Computed values

According to HSE06, on r2SCAN+rVV10's cells, K2NaAlP2 [Ibam] has a HSE06 gap's slope with pressure of 203.6 meV per GPa.